Computed values

Tl$_{2}$PbGe$_{2}$Te$_{4}$ (C2/m) was studied in SevenNet-0 (machine-learned potential) (remark: without LO-TO splitting), where its ω$_{max}$(Γ) equals 155 cm⁻¹. rock salt NpSe was studied in r2SCAN meta-GGA (remark: doubtful; without LO-TO splitting), where its ω$_{max}$(Γ) equals 178 cm⁻¹.